According to DFT (LDA), CuNiCo in P3m1, trigonal has a density of states N(E) averaged over approximately EF ± 0.2 eV of 1.095 states/eV per atom, an average electron speed at the Fermi level of 2.928 10⁵ m/s, a spin polarisation near the Fermi level of -66.79 % and a largest atomic spin magnetic moment of 1.532 Bohr magnetons. At the DFT-r2SCAN level, MgTi2Zn in P4mm shows a density of states N(E) averaged over approximately EF ± 0.2 eV of 0.779 states/eV per atom, an average electron speed at the Fermi level of 2.929 10⁵ m/s, a ħω_p (directional average) of 3.631 eV, an unscreened plasma energy in the basal plane of 3.530 eV, an intraband plasma energy for polarisation parallel to the c axis of 3.824 eV and a direction-averaged ρλ of 13.55 10⁻¹⁶ Ω m². According to r2SCAN-L, Cu3Ga2Al in P4/mmm (on the lattice of Ni3Ga2Al) has a density of states N(E) averaged over approximately EF ± 0.2 eV of 0.314 states/eV per atom. At the HSE06+D3(BJ) level, As5P3 in P3m1, trigonal shows a density of states N(E) averaged over approximately EF ± 0.2 eV of 0.121 states/eV per atom.